Computed values

gallium antimonide (GaSb) (F-43m), equitriaxial tensile stress state; HSE06 on r²SCAN geometries (remark: on a coarse k-mesh that may miss the band edges); bandgap at the r2SCAN peak stress: 0.00 eV